DFT results

Crystal & Symmetry & Theory & Crystallographic density Dx [g/cm³] & Average nearest-neighbor distance [Å] & Lattice parameter a [Å] & Unit-cell parameter b [Å] & c lattice constant [Å] \\
\hline
YSc2AlN4 & Cmme & GGA-PBE & 4.608 & 2.215 & 6.447 & 9.043 & 6.474 \\